Calculations on GaAl2PAs2 (space group P3m1) (-1.5% uniaxial strain along [0001]) with r²SCAN yield a hole eff. mass (directional harmonic avg.) of 0.231 m_0, an E_strained − E_unstrained of 2.298 meV per atom and a uniaxial stress σ (positive in tension) of -2.214 GPa. With r²SCAN, we obtain for PbCsBr2Cl (space group P4/mmm, #123) (biaxial ε∥ = +1.6%, (100) plane) a hole eff. mass (directional harmonic avg.) of 0.203 m_0, an E_strained − E_unstrained of 3.244 meV per atom and a mean biaxial stress (tension positive) of 0.855 GPa.